Calculated properties

| formula | system | functional | remark | ΔBE(As 3d) vs. the interior average of defect-free GaAs [eV] | initial-state contribution to the As 3d core-level shift relative to the mean line position inside defect-free GaAs [eV] | screening part of ΔBE(As 3d) vs. avg. BE inside defect-free GaAs [eV] |
|---|---|---|---|---|---|---|
| Al2O3 on the As-terminated GaAs(001) surface | As atom (bonded to 1 As at 2.52 Å and 2 Ga at 2.52 to 2.55 Å; 1.5 Å from the defect's centre; 0.8 Å into the GaAs from the interface) at an As dangling bond (backed by two Ga) with added Cl (charge 0; 0.5 Å into the GaAs from the interface) in a stack | PBEsol ΔSCF on HSE06 geometries | atoms' shifts narrowly missed their lab check; one small model of the interface; the passivant doesn't stay bonded at the defect; the defect has rebonded away from its first site | 0.18 | 0.19 | -0.01 |